Y2NiZnSi2 [Pmm2]
functional: DFT-r2SCAN
mean Bader basin volume (Y): 15.6 Å³
mean Bader basin volume (Ni): 18.6 Å³
mean Bader basin volume (Zn): 19.4 Å³
mean Bader basin volume (Si): 22.2 Å³

ordered Na0.5Li0.5SbS2 [C2]
functional: DFT-r2SCAN
mean Bader basin volume (Na): 9.2 Å³
mean Bader basin volume (Li): 4.4 Å³
mean Bader basin volume (Sb): 22.6 Å³
mean Bader basin volume (S): 31.6 Å³

Na2CeP2 [P-3m1]
functional: DFT-r2SCAN
mean Bader basin volume (Na): 10.2 Å³
mean Bader basin volume (Ce): 20.7 Å³
mean Bader basin volume (P): 39.0 Å³

Sr-Rh-Au-Ga compound Sr2RhAu3Ga4 [P-4m2]
functional: DFT-r2SCAN
mean Bader basin volume (Sr): 18.4 Å³
mean Bader basin volume (Rh): 22.1 Å³
mean Bader basin volume (Au): 26.9 Å³
mean Bader basin volume (Ga): 16.6 Å³

lithium barium magnesium silicide Li2BaMg2Si2 [R-3m]
functional: DFT-r2SCAN
mean Bader basin volume (Li): 3.9 Å³
mean Bader basin volume (Ba): 31.2 Å³
mean Bader basin volume (Mg): 7.7 Å³
mean Bader basin volume (Si): 51.7 Å³

ZrS2Br2 [P-1]
functional: r²SCAN+rVV10
mean Bader basin volume (Zr): 12.4 Å³
mean Bader basin volume (S): 25.7 Å³
mean Bader basin volume (Br): 33.3 Å³

potassium titanium fluoride K2TiF6 [P63mc]
functional: DFT-r2SCAN
mean Bader basin volume (K): 18.7 Å³
mean Bader basin volume (Ti): 6.4 Å³
mean Bader basin volume (F): 15.0 Å³

La-Mg-Pd compound LaMg4Pd [Pmma]
functional: DFT-r2SCAN
mean Bader basin volume (La): 29.8 Å³
mean Bader basin volume (Mg): 15.4 Å³
mean Bader basin volume (Pd): 51.1 Å³

La-Au compound LaAu5 [F-43m]
functional: DFT-r2SCAN
mean Bader basin volume (La): 20.0 Å³
mean Bader basin volume (Au): 20.5 Å³

Sr2NiAsO6 [Fm-3m]
functional: r²SCAN+U
mean Bader basin volume (Sr): 15.3 Å³
mean Bader basin volume (Ni): 8.2 Å³
mean Bader basin volume (As): 5.6 Å³
mean Bader basin volume (O): 11.9 Å³

HfTiFe4 [F-43m]
functional: DFT-r2SCAN
mean Bader basin volume (Hf): 14.3 Å³
mean Bader basin volume (Ti): 11.1 Å³
mean Bader basin volume (Fe): 14.5 Å³

PdPt5Te12 [C2/m]
functional: r²SCAN+rVV10
mean Bader basin volume (Pd): 18.0 Å³
mean Bader basin volume (Pt): 20.7 Å³
mean Bader basin volume (Te): 29.1 Å³

Y6P5S [C2/m]
functional: DFT-r2SCAN
mean Bader basin volume (Y): 15.0 Å³
mean Bader basin volume (P): 30.6 Å³
mean Bader basin volume (S): 28.3 Å³

Bi(BF4)3 [P63/m]
functional: DFT-r2SCAN
mean Bader basin volume (Bi): 15.2 Å³
mean Bader basin volume (B): 1.0 Å³
mean Bader basin volume (F): 14.4 Å³

potassium strontium iron iodide KSrFe2I8 [P1]
functional: r²SCAN+U+rVV10
mean Bader basin volume (K): 23.1 Å³
mean Bader basin volume (Sr): 21.1 Å³
mean Bader basin volume (Fe): 15.3 Å³
mean Bader basin volume (I): 50.1 Å³

Hg2Tl6Se2S [C2/m]
functional: r²SCAN+rVV10
mean Bader basin volume (Hg): 30.8 Å³
mean Bader basin volume (Tl): 30.7 Å³
mean Bader basin volume (Se): 32.0 Å³
mean Bader basin volume (S): 27.5 Å³

FrClF3 [I4/mmm]
functional: DFT-r2SCAN
mean Bader basin volume (Fr): 41.9 Å³
mean Bader basin volume (Cl): 18.2 Å³
mean Bader basin volume (F): 15.7 Å³

Mg-Ag-Au compound Mg4Ag5Au [C2/m]
functional: DFT-r2SCAN
mean Bader basin volume (Mg): 6.1 Å³
mean Bader basin volume (Ag): 24.6 Å³
mean Bader basin volume (Au): 29.7 Å³

cesium plutonium oxide CsPuO4 [P21/c]
functional: r²SCAN+U
mean Bader basin volume (Cs): 33.8 Å³
mean Bader basin volume (Pu): 13.7 Å³
mean Bader basin volume (O): 15.8 Å³

Hf-Pd-Pt compound HfPd3Pt4 [Immm]
functional: DFT-r2SCAN
mean Bader basin volume (Hf): 11.6 Å³
mean Bader basin volume (Pd): 15.0 Å³
mean Bader basin volume (Pt): 16.9 Å³

calcium lanthanum hydride CaLa2H8 [Immm]
functional: DFT-r2SCAN
mean Bader basin volume (Ca): 13.4 Å³
mean Bader basin volume (La): 19.9 Å³
mean Bader basin volume (H): 9.3 Å³

cadmium iridium selenide CdIr2Se4 [Fd-3m]
functional: DFT-r2SCAN
mean Bader basin volume (Cd): 23.2 Å³
mean Bader basin volume (Ir): 18.0 Å³
mean Bader basin volume (Se): 23.8 Å³

Mg-Rh-Ga compound Mg6Rh5Ga [Immm]
functional: DFT-r2SCAN
mean Bader basin volume (Mg): 5.2 Å³
mean Bader basin volume (Rh): 25.6 Å³
mean Bader basin volume (Ga): 21.1 Å³

Fr2(O2)F6 [P1]
functional: DFT-r2SCAN
mean Bader basin volume (Fr): 40.6 Å³
mean Bader basin volume (O): 10.4 Å³
mean Bader basin volume (F): 16.3 Å³